Calculated properties

Formula & Symmetry & Case & Theory & Remark & Result \\
\hline
zinc blende Al$_{0.75}$Sc$_{0.25}$N co-doped with 8.33% Zn and 8.33% Zr on the cation sites & - & fully relaxed, single Al$_{28}$Sc$_{12}$Zr$_4$Zn$_4$N$_{48}$ SQS & PBEsol & not checked against measurements & lattice parameter a 4.558 Å \\
fluorinated (0001) surface of α-Al$_2$O$_3$ with 15.3 bridging F per nm² & - & recoil ejection of O from the surface, 20.51 eV recoil of an O lying 2.07 Å below the topmost atom (4 O-Al bonds to the surface) at 25° to the outward normal, random open azimuth, 1.37 nm² supercell, 0 K, one trajectory & r2SCAN molecular dynamics & - & normal component of the O kinetic energy after 67.84 fs 0.70 eV; normal component of the O kinetic energy after 85.84 fs 0.64 eV; normal component of the O kinetic energy after 103.58 fs 0.66 eV \\
(101)-oriented alpha-cristobalite SiO$_2$ with 4.9 Q3 Si-OH surface sites per nm² & - & band of the antisymmetric C-H stretch of CH3 bonded to Ga (4 modes per cell) at the reacting site after the step O-SiMe3* + GaMe3 → O-GaMe2* + SiMe4 (earlier: SiMe3(NMe2) binds at O-H and loses NMe2 as HNMe2), 1.6 nm² surface cell & r2SCAN+rVV10 & not checked against measurements; the product may have lower forms & per-cell infrared absorption intensity for light polarized normal to the surface 13 km/mol \\
hydroxylated monoclinic HfO2(-111), with 2.3 terminal OH and 2.3 bridging OH per nm² & - & reaction O-H* + SiH2(NHtBu)2 → O-SiH2(NHtBu)* + tBuNH2 (first ligand exchange), 1.31 nm² cell & HSE06-D3(BJ)//r2SCAN+rVV10 & r2SCAN+rVV10 missed its lab check on barriers; a more strongly bound state lies off this path; the gas binds more strongly elsewhere, from where a barrier would be higher; the path ends above the lowest product, and the step's own rise may be far lower; the saddle may be that of another motion & effective activation barrier E$_{eff}$ (maximum height of any state above any preceding state, desorption included) 0.94 eV \\
amorphous gallium zinc oxide with an atomic Ga:Zn ratio of 1:1 & - & Zn atom (bonded to 4 O; 3.51 Å from the defect) at interstitial H (charge -1; as H on metal; nearest metals Zn at 1.7 Å, Zn at 1.7 Å, Ga at 3.1 Å, Ga at 3.2 Å and Ga at 3.4 Å) & LAK on r2SCAN geometries & such values missed their lab check; a learned potential made the glass; usually not the lowest form at this charge & ⁶⁷Zn NMR quadrupolar coupling parameter C_Q 23.8 MHz \\
hexagonal La$_2$O$_3$ & - & Hf-on-La substitution next to a Sr-on-La substitution, charge +1, spin 1/2, about C1 symmetry, nucleus: La with 7 O at 2.34 to 2.77 Å, 2.67 Å from the atom with the most spin & DD-PBE0 on HSE06 geometries & a lower, rearranged state exists; the isotropic part lacks core polarization & ¹³⁹La Fermi contact hyperfine coupling -13.8 MHz; ¹³⁹La dipolar hyperfine term A$_{dip}$ (A∥ = A$_{iso}$ + 2A_dip) 1.53 MHz \\
4H-SiC & P63mc & As on Si's site next to vanadium (V, which isn't a vacancy) on Si's site, 4H polytype, charge 0, spin 1, on the hexagonal site of Si and the quasi-cubic site of Si, about Cs symmetry, nucleus: V with 4 C at 2.01 to 2.07 Å, part of the defect and with the most spin & HSE06 & transition-metal guests' couplings missed their lab check; the orbital term is left out, and may be large & isotropic ⁵¹V hyperfine coupling constant -71.9 MHz; axial anisotropy (A$_∥$ − A$_{iso}$)/2 of the ⁵¹V hyperfine tensor 14.9 MHz \\
the reaction HCHO* → HCO* + H* on Ru(0001) precovered with 1.9 chd per nm² & - & 1.59 nm² cell, chd: 1,3-cyclohexadiene & harmonic transition-state theory on RPBE//rev-vdW-DF2 & an adsorbed state may be short-lived & log10 of the reverse rate constant in s⁻¹ at 300 °C, per site at unit coverages 7.3 \\
amorphous indium gallium oxide with an atomic In:Ga ratio of 1:1 & - & In atom (bonded to 6 O; 3.79 Å from the defect) at an O vacancy with one H 3.2 Å away (charge -1; as H on metal; the missing O was bonded to 1 In and 2 Ga; the metals nearest to the vacant site are In at 1.7 Å, Ga at 1.7 Å, Ga at 2.2 Å, Ga at 2.6 Å and Ga at 3.5 Å) & LAK on r2SCAN geometries & such values missed their lab check, which had only other elements; a learned potential made the glass; metals trap two of the electrons, and in HSE06 such forms are almost never as stable as charge +1; includes a lasting rearrangement of the glass & nuclear quadrupole interaction constant C_Q(¹¹⁵In) 96 MHz \\
Pt$_2$Si & I4/mmm & freestanding (112) thin film (t = 1.22 nm), number of atomic layers N = 6 & r2SCAN & not checked against measurements & per-atom excess energy E$_{exc}$ vs. bulk (0 K) 0.238 eV atom⁻¹; excess energy normalized by the nominal surface area at 0 K 1.51 J/m² \\
Al$_2$La & Fd$\bar{3}$m & La lattice sites left vacant at random, 5.9 defects per 100 lattice sites, i.e. 18% of the La sublattice & PBEsol & - & mass density 4.37 g cm⁻³; relative volume difference from the pristine crystal with the same number of sites (uncertain by 0.5 percentage points or more) -2.3 % \\
Ni$_2$Si & Pnma & Li-on-Ni substitution, most stable of the symmetry-inequivalent sites & RPBE on r2SCAN geometries & not checked against measurements & solution energy of Li relative to bulk Li and bulk Ni 0.35 eV \\